Simulation summary

| Formula | Symmetry | Method | Result |
|---|---|---|---|
| BaAg2F6 | C2/c | r2SCAN meta-GGA | energy above the hull (EAH) 83 meV/atom; cohesive energy of the solid 3.65 eV/atom; theoretical density 4.68 g/cm³ |
| TiCuP | Pnma | r2SCAN meta-GGA | magnitude of e²qQ/h at the Cu site 3.95 MHz; maximum copper nuclear quadrupole resonance (NQR) frequency 2.12 MHz; principal EFG component Vzz at the P site 4.24 ×10²¹ V/m²; phosphorus electric field gradient (EFG) asymmetry parameter 0.04 |
| ScMg4Rh5 | P4/mmm | r2SCAN meta-GGA | shortest Mg–Rh distance 2.67 angstrom; shortest Sc–Rh distance 2.72 angstrom |
| MnZr(AsO4)2 | I-4m2 | r2SCAN+U shifted to the HSE06 gap | photon energy at which the direct absorption coefficient reaches 1 μm⁻¹ 4.92 eV; theoretical offset of the absorption onset above the band gap 0.64 eV; photon energy at which the direct absorption coefficient reaches 10 μm⁻¹ 5.88 eV; direct optical absorption coefficient α at λ = 589 nm 0.00 per μm; photovoltaic efficiency limit of a 0.5 μm film from direct optical transitions 0.0 % |